Calculated properties

transition-state theory on r2SCAN+rVV10 gives one H2 molecule in Al2O3 with an amorphous structure (in the ring of 5 Al and 5 O forming one cell's limiting constriction, whose centre lies 1.77 Å from the nearest atom of the undistorted network, shortest contact 1.76 Å for H···O) (remark: not checked against measurements; a learned potential made the glass; uncertain by an order of magnitude or more; a real film may be far more permeable) a log10 P at 25 °C for that cell (dilute-gas permeability P in mol/(m·s·Pa)) of -41.6, a log10 P at 200 °C for that cell (dilute-gas permeability P in mol/(m·s·Pa)) of -31.3 and a log10 P at 400 °C for that cell (dilute-gas permeability P in mol/(m·s·Pa)) of -26.1.
ωB97M-V//ωB97X-D3(BJ) gives the gas-phase dissociation RuMe3⁻ → RuMe2 + CH3⁻ (remark: not checked against measurements) a dissociation energy at 0 K of 3.23 eV.
HSE06 on r2SCAN geometries gives an O atom (bonded to 3 In; 3.03 Å from the defect) at an O vacancy (charge 0; the missing O was bonded to 3 In; nearest metals In at 1.9 Å, In at 2.0 Å, In at 2.3 Å, In at 3.5 Å and In at 3.8 Å) in amorphous InGaZnO_x (In/Ga/Zn molar ratio 10/1/1) (remark: such values missed their lab check; a learned potential made the glass; it may ionize in a larger cell) a ¹⁷O quadrupole coupling constant (C_Q) of 6.54 MHz.
HISS predicts that V_O in amorphous In-Ga-Zn-O (In:Ga:Zn = 1:2:1 at. ratio) (N = 171 atoms, sample 3) (remark: a learned potential made the glass; not checked against measurements; the highest saddle's energy is only estimated; corrected for the glass's own relaxation) has a migration energy for long-range transport measured from the global-minimum site, charge state +2 of 1.77 eV.
RPBE//rev-vdW-DF2 gives the reaction CoCp(CO)2* + H* → Co(CO)2* + CpH* on Co/Si-terminated CoSi2(110) (remark: this method puts whole depositions too far uphill) a reaction energy at infinite separation of the adsorbed species of -0.98 eV.
rev-vdW-DF2//r2SCAN+rVV10 predicts that the removal of one surface atom as HfCl4(g) on aminated monoclinic HfO2(001) (3.8 bridging NH2/nm², 3.8 bridging OH/nm²) after adsorption of 7.6 HCl/nm² (surface unit cell of 1.05 nm²) (remark: not checked against measurements; a rebuilt layer, which a real surface needn't reach; an upper bound; the starting surface has a lower form) has an energy cost of removal at the easiest site found, with any ligands abstracted from the surface of 3.12 eV.
HSE predicts that ZrO2 (polar orthorhombic, Pca2_1) co-doped with Y on 3.12% and Ga on 3.12% of cation sites, with charge-compensating vacancies on 1.56% of the O sublattice (cell and ions relaxed to zero stress, single Zr30YGaO63 SQS cell, single-domain state, 1 along the long axis, 3 along P measured from the fluorite phase) (remark: not checked against measurements) has a stiffness matrix element C11 of 322 GPa, a stiffness matrix element C22 of 395 GPa, a stiffness matrix element C33 of 395 GPa, a stiffness matrix element C23 of 131 GPa, a stiffness matrix element C13 of 97 GPa and a stiffness matrix element C12 of 130 GPa.
ωB97M-V/C-PCM//B3LYP-D4 predicts that the aqueous cleavage of the Si-O bond of SiF-O at a corner of the cube Si8O12, whose other corners bear H (a cluster model of SiO2) by H3PO4 (with 3 extra explicit water molecules and 1 M etchant, via an associative route) (remark: this method missed its lab check) has an overall free-energy barrier ΔG‡ (25 °C, largest climb from the reactants or any earlier minimum) of 84.3 kJ/mol and a log10 of the per-bond transition state theory rate in s⁻¹ at 25 °C in 1 M etchant of -2.0.